Computed values

r²SCAN+rVV10 gives the reaction GeH2(g) + H* → GeH3* (insertion in a surface bond) at a surface Si atom on hydrogen-covered (111) surface of silicon (1.15 nm² supercell) a TS bond length of the new Ge-Si bond of 2.43 Å, a TS bond length of the new Ge-H bond of 1.71 Å, a TS bond length of the scissile Si-H bond of 1.79 Å and a saddle-point imaginary-mode frequency (lower bound) of 237 cm^-1.